Relaxed structures from a DFT study of the reaction Si-H* + Mn(EtCp)2 → Si-Mn(EtCp)* + EtCpH (ligand exchange on a hydrogen-ended surface) on Si(100)-(2×1), with one H on each dimer atom

They can include metastable forms and reference structures, such as a clean host or a free molecule. Learned potentials proposed many of the starting structures, and made any amorphous part.

A molecule (C14H18Mn, net moment 5 μB), relaxed in r2SCAN+rVV10:
33
C14H18Mn
Mn -0.227 -0.471 -0.888
C -0.484 -1.113 1.443
C -1.651 -1.431 0.698
C -3.038 -0.91 0.93
C -3.107 0.6 1.142
C -1.271 -2.401 -0.276
C 0.115 -2.681 -0.115
C 0.595 -1.883 0.946
H -0.43 -0.402 2.255
H -3.467 -1.413 1.805
H -3.668 -1.194 0.083
H -4.133 0.928 1.317
H -2.509 0.906 2.001
H -2.724 1.134 0.268
H -1.944 -2.881 -0.974
H 0.693 -3.38 -0.702
H 1.615 -1.848 1.302
C 0.557 1.793 -0.816
C 1.735 1.022 -0.979
C 2.912 0.957 -0.053
C 2.629 1.466 1.354
C 1.611 0.315 -2.203
C 0.368 0.652 -2.8
C -0.29 1.569 -1.936
H 0.332 2.438 0.02
H 3.274 -0.076 -0.006
H 3.737 1.537 -0.484
H 1.809 0.909 1.813
H 2.35 2.521 1.344
H 3.508 1.362 1.991
H 2.345 -0.366 -2.611
H 0 0.3 -3.753
H -1.244 2.042 -2.117

A slab (C14H42MnSi56, net moment 3 μB), relaxed in r2SCAN+rVV10 with the first 32 atoms held:
113
Lattice="10.8715 0 0 0 10.8715 0 0 0 30" pbc="T T F"
H 0.806 0.806 6.005
H 6.239 0.804 6
H 1.912 1.912 6.005
H 7.35 1.914 6
H 3.524 3.524 6.005
H 8.957 3.522 6
H 4.63 4.63 6.005
H 10.068 4.632 6
H 0.804 6.239 6
H 6.242 6.242 6.005
H 7.348 7.348 6.005
H 1.914 7.35 6
H 3.522 8.957 6
H 8.959 8.959 6.005
H 4.632 10.068 6
H 10.066 10.066 6.005
Si 0 0 6.928
Si 5.436 0 6.928
Si 2.718 2.718 6.928
Si 8.154 2.718 6.928
Si 0 5.436 6.928
Si 5.436 5.436 6.928
Si 2.718 8.154 6.928
Si 8.154 8.154 6.928
Si 4.077 1.359 8.287
Si 9.513 1.359 8.287
Si 1.359 4.077 8.287
Si 6.795 4.077 8.287
Si 4.077 6.795 8.287
Si 9.513 6.795 8.287
Si 1.359 9.513 8.287
Si 6.795 9.513 8.287
Si 8.129 0.024 9.646
Si 5.461 2.692 9.647
Si 10.847 2.739 9.64
Si 8.174 5.411 9.646
Si 2.695 5.458 9.641
Si 0.021 8.132 9.642
Si 5.413 8.181 9.64
Si 2.746 10.85 9.645
Si 1.358 1.36 10.913
Si 4.076 4.076 10.917
Si 6.795 6.804 10.915
Si 9.512 9.514 10.919
Si 6.794 1.355 11.095
Si 9.499 4.057 11.082
Si 1.359 6.795 11.076
Si 4.097 9.527 11.087
Si -0.001 0.004 12.23
Si 2.714 2.715 12.232
Si 5.436 5.442 12.223
Si 8.146 8.167 12.238
Si 5.457 0 12.522
Si 8.154 2.694 12.51
Si 10.859 5.423 12.454
Si 2.73 8.166 12.459
Si 3.997 1.446 13.741
Si 1.411 4.001 13.704
Si 6.702 4.151 13.721
Si 4.156 6.742 13.702
Si 9.431 6.851 13.688
Si 1.298 9.59 13.697
Si 9.581 1.229 13.759
Si 6.923 9.455 13.782
Si 2.202 0.508 14.943
Si 0.497 2.211 14.938
Si 4.868 3.289 14.925
Si 3.178 4.977 14.898
Si 7.644 5.937 14.925
Si 5.947 7.65 14.94
Si 10.401 8.614 14.888
Si 8.716 10.327 15.098
H 7.874 2.234 15.945
H 0.005 8.123 16.215
H 2.572 0.123 16.343
H 5.997 0.407 16.334
H 0.131 2.596 16.339
H 2.809 5.348 16.3
H 8.039 5.543 16.311
H 5.557 8.007 16.34
H 5.157 3.042 16.356
C 7.491 1.951 16.924
C 6.476 0.941 17.152
H 8.669 7.737 17.238
Mn 8.317 0.156 17.431
H 0.057 9.694 17.695
H 4.593 1.605 17.975
C 7.344 2.952 17.98
H 8.003 3.805 18.092
C 5.62 1.408 18.318
C 8.684 7.847 18.327
C 10.11 10.05 18.302
H 7.218 6.279 18.576
H 6.529 7.897 18.587
H 4.598 4.869 18.746
H 9.528 7.234 18.663
C 8.961 9.278 18.686
H 10.732 1.263 18.794
C 6.293 2.678 18.776
C 10.023 0.457 18.908
C 7.387 7.304 18.91
H 5.522 0.68 19.131
H 3.694 3.474 19.327
C 8.158 10.117 19.493
C 8.804 0.51 19.613
C 4.47 4.193 19.594
C 5.793 3.49 19.92
H 7.208 9.854 19.929
H 7.41 7.306 20.002
H 8.408 1.37 20.13
H 6.544 4.238 20.19
H 4.113 4.773 20.446
H 5.649 2.852 20.801

A slab (C14H42MnSi56, net moment 1 μB), relaxed in r2SCAN+rVV10 with the first 32 atoms held:
113
Lattice="10.8715 0 0 0 10.8715 0 0 0 30" pbc="T T F"
H 0.806 0.806 6.005
H 6.239 0.804 6
H 1.912 1.912 6.005
H 7.35 1.914 6
H 3.524 3.524 6.005
H 8.957 3.522 6
H 4.63 4.63 6.005
H 10.068 4.632 6
H 0.804 6.239 6
H 6.242 6.242 6.005
H 7.348 7.348 6.005
H 1.914 7.35 6
H 3.522 8.957 6
H 8.959 8.959 6.005
H 4.632 10.068 6
H 10.066 10.066 6.005
Si 0 0 6.928
Si 5.436 0 6.928
Si 2.718 2.718 6.928
Si 8.154 2.718 6.928
Si 0 5.436 6.928
Si 5.436 5.436 6.928
Si 2.718 8.154 6.928
Si 8.154 8.154 6.928
Si 4.077 1.359 8.287
Si 9.513 1.359 8.287
Si 1.359 4.077 8.287
Si 6.795 4.077 8.287
Si 4.077 6.795 8.287
Si 9.513 6.795 8.287
Si 1.359 9.513 8.287
Si 6.795 9.513 8.287
Si 8.13 0.025 9.644
Si 5.46 2.695 9.643
Si 10.847 2.741 9.643
Si 8.177 5.411 9.642
Si 2.696 5.459 9.644
Si 0.023 8.131 9.643
Si 5.412 8.176 9.643
Si 2.741 10.848 9.642
Si 1.36 1.36 10.915
Si 4.08 4.078 10.918
Si 6.793 6.791 10.916
Si 9.513 9.513 10.917
Si 6.796 1.362 11.086
Si 9.51 4.075 11.085
Si 1.359 6.796 11.084
Si 4.077 9.514 11.083
Si 0.002 0.001 12.232
Si 2.719 2.719 12.229
Si 5.438 5.434 12.24
Si 8.152 8.151 12.225
Si 5.435 0.003 12.483
Si 8.152 2.72 12.493
Si 10.869 5.434 12.48
Si 2.719 8.155 12.484
Si 9.593 1.281 13.728
Si 4.001 1.441 13.724
Si 1.435 4 13.717
Si 6.717 4.154 13.742
Si 4.152 6.721 13.726
Si 9.432 6.867 13.718
Si 6.87 9.434 13.714
Si 1.286 9.592 13.724
Si 2.215 0.511 14.944
Si 0.512 2.216 14.944
Si 3.217 4.933 14.941
Si 5.941 7.654 14.942
Si 10.366 8.654 14.931
Si 8.661 10.353 14.932
Si 4.919 3.23 14.953
Si 7.644 5.953 14.951
H 2.597 0.134 16.339
H 0.139 2.603 16.336
H 2.832 5.31 16.334
H 5.567 8.04 16.336
H 10.746 8.268 16.323
H 8.285 10.715 16.329
H 8.358 2.336 16.37
H 5.276 2.856 16.351
H 8.02 5.597 16.351
C 8.154 2.523 17.415
H 0.063 10.847 17.388
H 6.644 0.963 17.897
H 9.54 4.207 17.902
H 8.867 9.149 17.97
C 7.243 1.802 18.22
C 8.794 3.496 18.229
C 10.745 0.266 18.413
H 1.116 2.113 18.658
H 0.099 7.994 18.783
Mn 9.229 1.631 19.042
C 9.162 9.172 19.023
C 0.413 1.407 19.076
H 9.517 7.025 19.058
C 10.03 7.949 19.335
C 9.891 10.446 19.308
C 7.31 2.321 19.538
C 8.275 3.381 19.562
H 8.24 9.132 19.611
H 7.495 5.997 19.842
C 10.749 1.424 20.404
H 6.737 1.971 20.386
H 10.27 7.902 20.399
C 9.887 0.292 20.533
H 9.56 4.726 20.588
C 8.555 4.307 20.703
C 7.527 5.439 20.78
H 6.527 5.04 20.957
H 0.103 2.145 21.176
H 9.311 0.024 21.408
H 8.556 3.747 21.643
H 7.765 6.137 21.585

A slab (C14H42MnSi56, net moment 1 μB), relaxed in r2SCAN+rVV10 with the first 32 atoms held:
113
Lattice="10.8715 0 0 0 10.8715 0 0 0 30" pbc="T T F"
H 0.806 0.806 6.005
H 6.239 0.804 6
H 1.912 1.912 6.005
H 7.35 1.914 6
H 3.524 3.524 6.005
H 8.957 3.522 6
H 4.63 4.63 6.005
H 10.068 4.632 6
H 0.804 6.239 6
H 6.242 6.242 6.005
H 7.348 7.348 6.005
H 1.914 7.35 6
H 3.522 8.957 6
H 8.959 8.959 6.005
H 4.632 10.068 6
H 10.066 10.066 6.005
Si 0 0 6.928
Si 5.436 0 6.928
Si 2.718 2.718 6.928
Si 8.154 2.718 6.928
Si 0 5.436 6.928
Si 5.436 5.436 6.928
Si 2.718 8.154 6.928
Si 8.154 8.154 6.928
Si 4.077 1.359 8.287
Si 9.513 1.359 8.287
Si 1.359 4.077 8.287
Si 6.795 4.077 8.287
Si 4.077 6.795 8.287
Si 9.513 6.795 8.287
Si 1.359 9.513 8.287
Si 6.795 9.513 8.287
Si 8.13 0.024 9.644
Si 5.459 2.696 9.644
Si 10.847 2.741 9.643
Si 8.176 5.412 9.642
Si 2.696 5.459 9.645
Si 0.024 8.13 9.643
Si 5.411 8.177 9.643
Si 2.741 10.848 9.642
Si 1.36 1.36 10.915
Si 4.079 4.078 10.92
Si 6.791 6.791 10.914
Si 9.513 9.513 10.916
Si 6.795 1.361 11.085
Si 9.511 4.077 11.084
Si 1.359 6.794 11.085
Si 4.074 9.513 11.083
Si 0.003 0 12.23
Si 2.718 2.718 12.231
Si 5.438 5.435 12.239
Si 8.15 8.15 12.224
Si 5.432 0.002 12.48
Si 8.152 2.722 12.489
Si 10.87 5.434 12.484
Si 2.717 8.153 12.486
Si 9.595 1.285 13.721
Si 4 1.437 13.724
Si 1.434 3.999 13.723
Si 6.718 4.155 13.739
Si 4.153 6.72 13.729
Si 9.428 6.868 13.718
Si 6.867 9.433 13.711
Si 1.281 9.589 13.726
Si 2.214 0.506 14.944
Si 0.513 2.209 14.947
Si 3.22 4.93 14.944
Si 5.943 7.652 14.945
Si 10.354 8.658 14.932
Si 8.652 10.367 14.923
Si 4.922 3.226 14.95
Si 7.645 5.949 14.954
H 2.593 0.129 16.34
H 0.148 2.577 16.346
H 5.287 2.851 16.347
H 2.837 5.306 16.338
H 5.568 8.04 16.339
H 10.73 8.267 16.324
H 8.261 10.766 16.306
H 8.028 5.586 16.351
H 8.371 2.426 16.455
H 10.757 10.589 17.328
C 8.246 2.608 17.514
H 8.456 9.166 17.802
H 9.846 4.095 17.935
H 6.595 1.217 18.051
C 9.038 3.478 18.302
C 7.313 1.964 18.358
C 10.6 10.844 18.367
H 1.235 1.581 18.699
H 10.229 7.635 18.724
C 8.683 9.149 18.871
H 8.606 6.975 18.967
C 0.434 0.97 19.087
Mn 9.275 1.524 19.076
C 9.28 7.79 19.241
C 9.612 10.273 19.207
H 7.734 9.291 19.396
C 7.521 2.437 19.685
C 8.6 3.386 19.662
H 10.6 5.382 19.808
H 9.475 7.726 20.314
C 10.758 1.023 20.406
C 9.705 0.054 20.473
H 0.336 3.881 20.502
H 6.954 2.148 20.558
C 10.515 4.709 20.662
C 9.088 4.2 20.822
H 8.416 5.057 20.963
H 0.225 1.651 21.215
H 9.094 10.703 21.336
H 10.835 5.261 21.546
H 9.004 3.601 21.734

A slab (C14H42MnSi56, net moment 1 μB), relaxed in r2SCAN+rVV10 with the first 32 atoms held:
113
Lattice="10.8715 0 0 0 10.8715 0 0 0 30" pbc="T T F"
H 0.806 0.806 6.005
H 6.239 0.804 6
H 1.912 1.912 6.005
H 7.35 1.914 6
H 3.524 3.524 6.005
H 8.957 3.522 6
H 4.63 4.63 6.005
H 10.068 4.632 6
H 0.804 6.239 6
H 6.242 6.242 6.005
H 7.348 7.348 6.005
H 1.914 7.35 6
H 3.522 8.957 6
H 8.959 8.959 6.005
H 4.632 10.068 6
H 10.066 10.066 6.005
Si 0 0 6.928
Si 5.436 0 6.928
Si 2.718 2.718 6.928
Si 8.154 2.718 6.928
Si 0 5.436 6.928
Si 5.436 5.436 6.928
Si 2.718 8.154 6.928
Si 8.154 8.154 6.928
Si 4.077 1.359 8.287
Si 9.513 1.359 8.287
Si 1.359 4.077 8.287
Si 6.795 4.077 8.287
Si 4.077 6.795 8.287
Si 9.513 6.795 8.287
Si 1.359 9.513 8.287
Si 6.795 9.513 8.287
Si 8.131 0.024 9.644
Si 5.46 2.696 9.644
Si 10.848 2.741 9.644
Si 8.177 5.411 9.642
Si 2.696 5.459 9.645
Si 0.024 8.13 9.643
Si 5.411 8.177 9.643
Si 2.741 10.848 9.642
Si 1.361 1.36 10.916
Si 4.08 4.078 10.919
Si 6.792 6.79 10.914
Si 9.513 9.513 10.917
Si 6.796 1.361 11.085
Si 9.511 4.077 11.084
Si 1.359 6.795 11.085
Si 4.074 9.512 11.083
Si 0.003 0.001 12.231
Si 2.72 2.718 12.231
Si 5.438 5.434 12.24
Si 8.151 8.149 12.223
Si 5.432 0.002 12.479
Si 8.153 2.722 12.489
Si -0.001 5.435 12.484
Si 2.717 8.153 12.488
Si 9.595 1.287 13.722
Si 4.002 1.437 13.726
Si 1.437 3.999 13.722
Si 6.719 4.154 13.739
Si 4.153 6.719 13.73
Si 9.429 6.869 13.72
Si 6.866 9.432 13.707
Si 1.28 9.589 13.728
Si 2.214 0.506 14.945
Si 0.515 2.212 14.946
Si 3.223 4.928 14.946
Si 5.944 7.653 14.944
Si 10.353 8.659 14.935
Si 8.649 10.367 14.919
Si 4.927 3.224 14.954
Si 7.645 5.949 14.954
H 2.594 0.129 16.34
H 0.154 2.587 16.344
H 5.296 2.846 16.35
H 2.838 5.304 16.339
H 5.57 8.042 16.338
H 10.728 8.273 16.327
H 8.246 10.761 16.298
H 8.025 5.586 16.351
H 8.432 2.376 16.499
H 10.672 10.655 17.281
C 8.311 2.57 17.556
H 9.809 4.178 17.922
H 8.284 9.332 17.912
H 6.703 1.132 18.175
C 10.572 0.039 18.327
C 9.021 3.545 18.305
C 7.409 1.905 18.442
H 1.327 1.535 18.611
H 10.09 7.738 18.654
C 0.527 0.946 19.035
H 8.476 7.115 19.021
C 8.605 9.29 18.957
Mn 9.329 1.562 19.088
C 9.584 10.389 19.226
C 9.192 7.908 19.252
H 7.708 9.445 19.564
C 7.586 2.485 19.739
C 8.581 3.502 19.651
H 10.596 5.49 19.742
H 9.475 7.82 20.303
C 0.075 1.003 20.373
C 9.833 0.129 20.502
H 0.324 4.01 20.489
H 7.057 2.209 20.641
C 10.504 4.845 20.617
C 9.076 4.342 20.787
H 8.403 5.201 20.905
H 0.482 1.631 21.152
H 9.271 10.816 21.407
H 10.819 5.425 21.485
H 8.989 3.765 21.713

A slab (C14H42MnSi56, net moment 5 μB), relaxed in r2SCAN+rVV10 with the first 32 atoms held:
113
Lattice="10.8715 0 0 0 10.8715 0 0 0 30" pbc="T T F"
H 0.806 0.806 6.006
H 6.239 0.804 6
H 1.912 1.912 6.006
H 7.35 1.914 6
H 3.524 3.524 6.006
H 8.957 3.522 6
H 4.63 4.63 6.006
H 10.068 4.632 6
H 0.804 6.239 6
H 6.242 6.242 6.006
H 7.348 7.348 6.006
H 1.914 7.35 6
H 3.522 8.957 6
H 8.959 8.959 6.006
H 4.632 10.068 6
H 10.066 10.066 6.006
Si 0 0 6.928
Si 5.436 0 6.928
Si 2.718 2.718 6.928
Si 8.154 2.718 6.928
Si 0 5.436 6.928
Si 5.436 5.436 6.928
Si 2.718 8.154 6.928
Si 8.154 8.154 6.928
Si 4.077 1.359 8.287
Si 9.513 1.359 8.287
Si 1.359 4.077 8.287
Si 6.795 4.077 8.287
Si 4.077 6.795 8.287
Si 9.513 6.795 8.287
Si 1.359 9.513 8.287
Si 6.795 9.513 8.287
Si 8.13 0.024 9.644
Si 5.459 2.695 9.645
Si 10.847 2.741 9.643
Si 8.176 5.412 9.643
Si 2.695 5.459 9.643
Si 0.024 8.131 9.643
Si 5.413 8.178 9.644
Si 2.742 10.85 9.644
Si 1.358 1.36 10.917
Si 4.075 4.077 10.918
Si 6.794 6.795 10.917
Si 9.514 9.514 10.916
Si 6.793 1.357 11.087
Si 9.508 4.072 11.083
Si 1.362 6.796 11.083
Si 4.082 9.518 11.085
Si 0 0.002 12.233
Si 2.716 2.718 12.234
Si 5.433 5.438 12.233
Si 8.156 8.154 12.23
Si 5.437 0.004 12.497
Si 8.149 2.713 12.49
Si -0.001 5.431 12.474
Si 2.724 8.159 12.481
Si 9.59 1.281 13.732
Si 3.995 1.441 13.736
Si 1.43 4.003 13.72
Si 6.706 4.147 13.726
Si 4.156 6.728 13.725
Si 9.44 6.863 13.713
Si 6.882 9.434 13.73
Si 1.29 9.593 13.719
Si 0.506 2.216 14.946
Si 4.901 3.248 14.949
Si 3.208 4.949 14.937
Si 7.654 5.928 14.93
Si 5.957 7.643 14.946
Si 10.385 8.64 14.931
Si 8.688 10.342 14.943
Si 2.205 0.51 14.952
H 2.571 0.136 16.348
H 5.718 0.263 16.347
H 0.128 2.597 16.339
H 2.83 5.325 16.332
H 8.052 5.513 16.309
H 5.589 8.041 16.338
H 10.772 8.252 16.319
H 5.231 2.895 16.355
H 8.331 10.688 16.354
H 7.582 2.089 16.802
C 5.667 0.265 17.428
H 8.484 7.255 17.676
H 6.193 5.976 17.77
C 7.385 2.182 17.876
H 4.104 9.59 17.857
H 6.921 3.169 18.005
C 4.814 10.316 18.225
C 6.407 1.123 18.29
H 9.349 2.984 18.342
H 9.881 9.478 18.265
H 9.243 1.222 18.464
C 8.705 2.156 18.643
H 5.002 6.951 18.633
C 8.382 7.844 18.577
Mn 6.96 9.625 18.603
C 5.682 6.099 18.728
H 5.08 5.204 18.901
C 9.14 9.012 18.899
C 6.013 0.814 19.617
C 5.035 10.664 19.581
H 8.536 2.238 19.719
C 7.565 7.521 19.701
C 6.682 6.32 19.86
H 7.312 5.426 19.952
C 8.776 9.417 20.203
H 4.549 10.219 20.436
H 6.409 1.269 20.513
C 7.81 8.505 20.688
H 9.154 10.285 20.724
H 6.145 6.407 20.809
H 7.319 8.553 21.65

A slab (C7H32MnSi56, net moment 1 μB), relaxed in r2SCAN+rVV10 with the first 32 atoms held:
96
Lattice="10.8715 0 0 0 10.8715 0 0 0 30" pbc="T T F"
H 0.806 0.806 6.005
H 6.239 0.804 6
H 1.912 1.912 6.005
H 7.35 1.914 6
H 3.524 3.524 6.005
H 8.957 3.522 6
H 4.63 4.63 6.005
H 10.068 4.632 6
H 0.804 6.239 6
H 6.242 6.242 6.005
H 7.348 7.348 6.005
H 1.914 7.35 6
H 3.522 8.957 6
H 8.959 8.959 6.005
H 4.632 10.068 6
H 10.066 10.066 6.005
Si 0 0 6.928
Si 5.436 0 6.928
Si 2.718 2.718 6.928
Si 8.154 2.718 6.928
Si 0 5.436 6.928
Si 5.436 5.436 6.928
Si 2.718 8.154 6.928
Si 8.154 8.154 6.928
Si 4.077 1.359 8.287
Si 9.513 1.359 8.287
Si 1.359 4.077 8.287
Si 6.795 4.077 8.287
Si 4.077 6.795 8.287
Si 9.513 6.795 8.287
Si 1.359 9.513 8.287
Si 6.795 9.513 8.287
Si 8.134 0.013 9.639
Si 5.455 2.709 9.641
Si 10.847 2.737 9.639
Si 2.699 5.461 9.639
Si 5.424 8.171 9.641
Si 2.729 10.851 9.642
Si 8.175 5.412 9.653
Si 0.024 8.133 9.652
Si 1.34 1.355 10.927
Si 4.081 4.097 10.929
Si 6.805 6.804 10.939
Si 9.5 9.501 10.935
Si 6.79 1.357 11.053
Si 9.511 4.055 11.083
Si 1.383 6.8 11.082
Si 4.08 9.512 11.055
Si 2.709 2.728 12.22
Si 5.443 5.457 12.263
Si 8.158 8.148 12.29
Si 10.847 10.864 12.254
Si 5.411 0.024 12.438
Si 8.153 2.665 12.476
Si 0.017 5.424 12.45
Si 2.773 8.149 12.483
Si 3.985 1.445 13.709
Si 1.435 4.012 13.711
Si 6.727 4.104 13.691
Si 9.48 6.828 13.713
Si 6.822 9.497 13.716
Si 1.322 9.577 13.684
Si 9.535 1.227 13.789
Si 4.216 6.77 13.805
Si 2.165 0.532 14.899
Si 0.474 2.228 14.921
Si 4.917 3.238 14.92
Si 3.226 4.948 14.939
Si 7.719 5.831 14.906
Si 10.469 8.594 14.906
Si 6.135 7.599 14.982
Si 8.714 10.194 14.981
Mn 6.867 9.446 16.136
H 7.924 8.333 16.218
H 2.483 0.182 16.313
H 4.627 0.456 16.295
H 0.156 2.6 16.334
H 5.28 2.879 16.325
H 2.839 5.267 16.348
H 8.093 5.451 16.302
H 10.857 8.223 16.302
H 3.399 8.79 16.436
C 5.341 10.785 16.889
H 7.051 1.337 17.022
C 6.614 0.387 17.289
C 3.896 8.665 17.403
C 5.151 9.48 17.438
H 4.15 7.604 17.486
C 7.218 10.264 18.103
C 6.325 9.174 18.193
H 2.03 8.458 18.489
C 2.94 9.058 18.53
H 2.658 10.11 18.453
H 8.21 10.305 18.525
H 6.512 8.244 18.708
H 3.407 8.907 19.506

A slab (C7H32MnSi56, net moment 1 μB), relaxed in r2SCAN+rVV10 with the first 32 atoms held:
96
Lattice="10.8715 0 0 0 10.8715 0 0 0 30" pbc="T T F"
H 0.806 0.806 6.005
H 6.239 0.804 6
H 1.912 1.912 6.005
H 7.35 1.914 6
H 3.524 3.524 6.005
H 8.957 3.522 6
H 4.63 4.63 6.005
H 10.068 4.632 6
H 0.804 6.239 6
H 6.242 6.242 6.005
H 7.348 7.348 6.005
H 1.914 7.35 6
H 3.522 8.957 6
H 8.959 8.959 6.005
H 4.632 10.068 6
H 10.066 10.066 6.005
Si 0 0 6.928
Si 5.436 0 6.928
Si 2.718 2.718 6.928
Si 8.154 2.718 6.928
Si 0 5.436 6.928
Si 5.436 5.436 6.928
Si 2.718 8.154 6.928
Si 8.154 8.154 6.928
Si 4.077 1.359 8.287
Si 9.513 1.359 8.287
Si 1.359 4.077 8.287
Si 6.795 4.077 8.287
Si 4.077 6.795 8.287
Si 9.513 6.795 8.287
Si 1.359 9.513 8.287
Si 6.795 9.513 8.287
Si 8.133 0.014 9.64
Si 5.454 2.71 9.642
Si 10.847 2.737 9.638
Si 2.699 5.46 9.64
Si 5.424 8.171 9.641
Si 2.73 10.849 9.64
Si 8.173 5.412 9.652
Si 0.024 8.133 9.651
Si 1.341 1.354 10.923
Si 4.082 4.099 10.932
Si 6.804 6.804 10.94
Si 9.5 9.501 10.934
Si 6.79 1.359 11.054
Si 9.508 4.055 11.081
Si 1.382 6.8 11.083
Si 4.081 9.513 11.055
Si 2.709 2.724 12.217
Si 10.85 10.864 12.25
Si 5.441 5.462 12.269
Si 8.159 8.148 12.29
Si 5.411 0.025 12.439
Si 0.013 5.423 12.447
Si 8.151 2.67 12.478
Si 2.775 8.149 12.482
Si 3.984 1.444 13.711
Si 1.432 4.008 13.701
Si 6.725 4.11 13.697
Si 9.477 6.825 13.714
Si 6.82 9.494 13.714
Si 1.325 9.577 13.68
Si 9.54 1.231 13.784
Si 4.216 6.779 13.814
Si 2.167 0.526 14.904
Si 0.478 2.227 14.921
Si 4.909 3.245 14.918
Si 3.216 4.949 14.928
Si 7.712 5.841 14.914
Si 10.475 8.588 14.9
Si 6.131 7.616 15.006
Si 8.725 10.188 14.957
Mn 6.885 9.474 16.136
H 7.913 8.334 16.231
H 2.485 0.167 16.318
H 4.621 0.463 16.296
H 0.156 2.603 16.332
H 5.26 2.898 16.328
H 2.81 5.246 16.334
H 8.092 5.457 16.308
H 10.86 8.225 16.299
H 3.535 8.68 16.588
H 7.06 1.426 16.84
C 5.376 10.841 16.881
C 6.655 0.488 17.187
C 5.235 9.57 17.519
H 4.886 6.777 17.59
C 3.981 8.75 17.585
C 7.321 10.423 18.022
H 3.228 6.819 18.191
C 4.172 7.363 18.177
H 3.255 9.305 18.192
C 6.455 9.324 18.224
H 8.331 10.509 18.393
H 6.691 8.435 18.787
H 4.543 7.416 19.202

A slab (C7H32MnSi56, net moment 3 μB), relaxed in r2SCAN+rVV10 with the first 32 atoms held:
96
Lattice="10.8715 0 0 0 10.8715 0 0 0 30" pbc="T T F"
H 0.806 0.806 6.005
H 6.239 0.804 6
H 1.912 1.912 6.005
H 7.35 1.914 6
H 3.524 3.524 6.005
H 8.957 3.522 6
H 4.63 4.63 6.005
H 10.068 4.632 6
H 0.804 6.239 6
H 6.242 6.242 6.005
H 7.348 7.348 6.005
H 1.914 7.35 6
H 3.522 8.957 6
H 8.959 8.959 6.005
H 4.632 10.068 6
H 10.066 10.066 6.005
Si 0 0 6.928
Si 5.436 0 6.928
Si 2.718 2.718 6.928
Si 8.154 2.718 6.928
Si 0 5.436 6.928
Si 5.436 5.436 6.928
Si 2.718 8.154 6.928
Si 8.154 8.154 6.928
Si 4.077 1.359 8.287
Si 9.513 1.359 8.287
Si 1.359 4.077 8.287
Si 6.795 4.077 8.287
Si 4.077 6.795 8.287
Si 9.513 6.795 8.287
Si 1.359 9.513 8.287
Si 6.795 9.513 8.287
Si 8.13 0.023 9.642
Si 5.456 2.702 9.644
Si 10.849 2.737 9.645
Si 8.178 5.402 9.641
Si 2.697 5.46 9.642
Si 0.027 8.134 9.641
Si 5.415 8.176 9.643
Si 2.733 10.853 9.647
Si 1.347 1.356 10.935
Si 4.074 4.083 10.927
Si 6.795 6.783 10.909
Si 9.517 9.516 10.914
Si 6.791 1.362 11.077
Si 9.51 4.065 11.086
Si 1.367 6.801 11.079
Si 4.078 9.519 11.077
Si 2.719 2.717 12.238
Si 5.431 5.45 12.247
Si 8.172 8.129 12.206
Si 10.844 0.006 12.26
Si 5.43 0.01 12.475
Si 8.147 2.702 12.493
Si 0.008 5.434 12.463
Si 2.718 8.174 12.482
Si 4 1.439 13.741
Si 1.433 4.011 13.714
Si 6.714 4.146 13.721
Si 4.147 6.752 13.745
Si 9.466 6.87 13.704
Si 6.924 9.467 13.653
Si 1.278 9.594 13.729
Si 9.54 1.257 13.777
Si 2.178 0.536 14.928
Si 0.479 2.236 14.933
Si 4.912 3.248 14.945
Si 3.213 4.95 14.946
Si 7.683 5.926 14.906
Si 6.024 7.646 14.859
Si 10.365 8.661 14.937
Si 8.639 10.331 15.025
H 2.508 0.192 16.34
H 0.145 2.617 16.34
H 2.831 5.311 16.346
H 8.028 5.592 16.322
H 10.767 8.238 16.315
Mn 6.803 9.67 16.347
H 5.259 2.908 16.356
H 5.982 8.041 16.366
H 3.412 8.519 16.755
H 6.824 1.522 17.137
H 4.436 0.278 17.281
C 6.642 0.528 17.513
C 5.378 10.757 17.632
C 3.227 8.588 17.83
H 2.72 9.535 18.018
H 2.544 7.784 18.105
C 7.628 10.516 18.099
H 8.678 10.732 18.219
C 5.568 9.5 18.275
H 4.955 7.486 18.51
C 4.523 8.485 18.623
C 6.949 9.367 18.573
H 7.403 8.503 19.036
H 4.301 8.59 19.692
